DFT results

Ta2Ge(101) surface [I4/mcm], 8.0 Å film by r²SCAN → average nearest-neighbor distance ⟨d_NN⟩ 2.594 Å, distance between the top and bottom atomic planes of the slab 6.721 Å, smallest interatomic separation 2.518 Å
La4AsTe3 [R-3m], (10-10) surface, 6.4 Å film by r²SCAN → average nearest-neighbor distance ⟨d_NN⟩ 3.073 Å, distance between the top and bottom atomic planes of the slab 9.555 Å, smallest interatomic separation 2.870 Å
HfSeTe [P-3m1], ultrathin sheet, 2 layers by r2SCAN+D3(BJ) → average nearest-neighbor distance ⟨d_NN⟩ 2.737 Å, geometric thickness (center to center of the outermost atoms) 9.927 Å, mean interlayer spacing ⟨d⟩ 6.768 Å
K2PuCl6(110) surface [C2/m], 17.6 Å film by PBEsol → average nearest-neighbor distance ⟨d_NN⟩ 2.695 Å, distance between the top and bottom atomic planes of the slab 14.71 Å, smallest interatomic separation 2.562 Å
HfRhPtIn [I-4m2], (100) surface, 4.2 Å film by r²SCAN → average nearest-neighbor distance ⟨d_NN⟩ 2.734 Å, distance between the top and bottom atomic planes of the slab 2.845 Å, smallest interatomic separation 2.643 Å
CuCoS2 [R-3m], (11-20) surface, 5.0 Å film by r²SCAN → average nearest-neighbor distance ⟨d_NN⟩ 2.142 Å, distance between the top and bottom atomic planes of the slab 3.313 Å, smallest interatomic separation 2.114 Å
Co4Pd(10-11) surface [R-3m], 4.4 Å film by PBEsol → average nearest-neighbor distance ⟨d_NN⟩ 2.341 Å, distance between the top and bottom atomic planes of the slab 3.396 Å, smallest interatomic separation 2.267 Å
Pt3Ag2(110) surface [I4/mmm], 3.9 Å film by r²SCAN → average nearest-neighbor distance ⟨d_NN⟩ 2.727 Å, distance between the top and bottom atomic planes of the slab 2.002 Å, smallest interatomic separation 2.670 Å
LiCeCu2P2, (11-20) film, about 8 Å thick, with Lu for the outermost Ce by PBEsol → average nearest-neighbor distance ⟨d_NN⟩ 2.417 Å, geometric thickness (center to center of the outermost atoms) 6.068 Å, shortest interatomic distance between a substituted site and the remainder of the film 2.658 Å
CdHg2Te3(110) surface [F222], 9.0 Å film by PBEsol → average nearest-neighbor distance ⟨d_NN⟩ 2.834 Å, distance between the top and bottom atomic planes of the slab 8.518 Å, smallest interatomic separation 2.739 Å
MnPt3Cu(001) surface [Cmcm], 5.8 Å film by r²SCAN (remark: not the ground state) → average nearest-neighbor distance ⟨d_NN⟩ 2.632 Å, distance between the top and bottom atomic planes of the slab 4.069 Å, smallest interatomic separation 2.589 Å
Na3Ba3AsSb2, film, in (10-10) orientation,, about 7 Å thick (on the ordered crystal's own axes), with Sr for the outermost Ba by PBEsol → average nearest-neighbor distance ⟨d_NN⟩ 3.179 Å, geometric thickness (center to center of the outermost atoms) 5.311 Å, shortest interatomic distance between a substituted site and the remainder of the film 3.159 Å
MgY3Ir3Zn2 [Amm2], (010) surface, 18.3 Å film by r²SCAN → average nearest-neighbor distance ⟨d_NN⟩ 2.710 Å, distance between the top and bottom atomic planes of the slab 17.15 Å, smallest interatomic separation 2.558 Å
Ag2Al7(11-20) surface [P-31m], 10.2 Å film by r²SCAN → average nearest-neighbor distance ⟨d_NN⟩ 2.698 Å, distance between the top and bottom atomic planes of the slab 8.842 Å, smallest interatomic separation 2.658 Å
Y3C, film, in (11-20) orientation,, about 7 Å thick, with Sc for the outermost Y by PBEsol → average nearest-neighbor distance ⟨d_NN⟩ 2.469 Å, geometric thickness (center to center of the outermost atoms) 5.006 Å, shortest interatomic distance between a substituted site and the remainder of the film 2.130 Å
ordered Cd0.5Zn0.5S0.75Se0.25(11-20) surface [R3m], 4.0 Å film by HSE06 → average nearest-neighbor distance ⟨d_NN⟩ 2.353 Å, distance between the top and bottom atomic planes of the slab 2.488 Å, smallest interatomic separation 2.255 Å
ordered Hg0.5Zn0.5S0.5Se0.5(010) surface [Pm], 6.0 Å film by HSE06 → average nearest-neighbor distance ⟨d_NN⟩ 2.384 Å, distance between the top and bottom atomic planes of the slab 4.332 Å, smallest interatomic separation 2.268 Å
Cu2HgGeS2Te2(110) surface [Fmm2], 11.6 Å film by PBEsol → average nearest-neighbor distance ⟨d_NN⟩ 2.328 Å, distance between the top and bottom atomic planes of the slab 11.36 Å, smallest interatomic separation 2.120 Å
Co5Ga6(001) surface [Immm], 18.0 Å film by r²SCAN → average nearest-neighbor distance ⟨d_NN⟩ 2.415 Å, distance between the top and bottom atomic planes of the slab 16.41 Å, smallest interatomic separation 2.359 Å
magnesium sesquicarbide(010) surface [C2/m], 9.3 Å film by HSE06 → average nearest-neighbor distance ⟨d_NN⟩ 1.684 Å, distance between the top and bottom atomic planes of the slab 7.167 Å, smallest interatomic separation 1.319 Å
AgCuAl [P21/m], (010) surface, 11.0 Å film by r²SCAN → average nearest-neighbor distance ⟨d_NN⟩ 2.633 Å, distance between the top and bottom atomic planes of the slab 9.137 Å, smallest interatomic separation 2.557 Å
SrYAuSe3, (010) film, about 8 Å thick (on the ordered crystal's own axes), with Te for the outermost Se by PBEsol → average nearest-neighbor distance ⟨d_NN⟩ 2.714 Å, geometric thickness (center to center of the outermost atoms) 7.668 Å, shortest interatomic distance between a substituted site and the remainder of the film 2.867 Å
CoNi3Cu2(0001) surface [P-3m1], 18.2 Å film by PBEsol → average nearest-neighbor distance ⟨d_NN⟩ 2.440 Å, distance between the top and bottom atomic planes of the slab 16.27 Å, smallest interatomic separation 2.407 Å
InAuZrTe3, (010) film, about 8 Å thick (on the ordered crystal's own axes), with Tl for the outermost In by PBEsol → average nearest-neighbor distance ⟨d_NN⟩ 2.853 Å, geometric thickness (center to center of the outermost atoms) 6.697 Å, shortest interatomic distance between a substituted site and the remainder of the film 3.290 Å
MgLaIr2Ge2 [P-3m1], (10-10) surface, 11.2 Å film by PBEsol → average nearest-neighbor distance ⟨d_NN⟩ 2.583 Å, distance between the top and bottom atomic planes of the slab 10.02 Å, smallest interatomic separation 2.325 Å
Nb2Sn3(010) surface [Cmce], 10.1 Å film by r²SCAN → average nearest-neighbor distance ⟨d_NN⟩ 2.870 Å, distance between the top and bottom atomic planes of the slab 9.251 Å, smallest interatomic separation 2.843 Å
ScCo6Ge4Si2(10-11) surface [P6/mmm], 3.7 Å film by r²SCAN → average nearest-neighbor distance ⟨d_NN⟩ 2.287 Å, distance between the top and bottom atomic planes of the slab 4.420 Å, smallest interatomic separation 2.229 Å
SrIrNiSb2 [P4/nmm], (100) surface, 9.1 Å film by r²SCAN → average nearest-neighbor distance ⟨d_NN⟩ 2.640 Å, distance between the top and bottom atomic planes of the slab 7.433 Å, smallest interatomic separation 2.454 Å
Sc5Pd4Au(110) surface [P4/mmm], 9.2 Å film by r²SCAN → average nearest-neighbor distance ⟨d_NN⟩ 2.757 Å, distance between the top and bottom atomic planes of the slab 7.144 Å, smallest interatomic separation 2.671 Å
PtAg2Cu4 [R3m], (11-20) surface, 5.4 Å film by r²SCAN → average nearest-neighbor distance ⟨d_NN⟩ 2.513 Å, distance between the top and bottom atomic planes of the slab 4.378 Å, smallest interatomic separation 2.406 Å
LaI3 [Cmcm], sheet, 3 layers by r2SCAN+D3(BJ) → average nearest-neighbor distance ⟨d_NN⟩ 3.248 Å, geometric thickness (center to center of the outermost atoms) 18.94 Å, mean interlayer spacing ⟨d⟩ 7.063 Å
terbium dodecaboride(001) surface [Fm-3m], 7.4 Å film by PBEsol → average nearest-neighbor distance ⟨d_NN⟩ 1.743 Å, distance between the top and bottom atomic planes of the slab 5.967 Å, smallest interatomic separation 1.637 Å